Simulation summary

We ran r²SCAN+rVV10 on a surface Mo atom (bonded to 10 Mo, and to O of the adsorbate; 0.1 Å above the adsorbate-free surface's top heavy atom; one of 2 alike) beside intact adsorbed EtOH on bare Mo(110) (coverage 0.89 per nm²) and found that its shortest Mo–Mo bond length is 2.67 Å, its Mo-Mo bond length (max) is 3.18 Å and its Mo–O bond length to the adsorbate is 2.39 Å.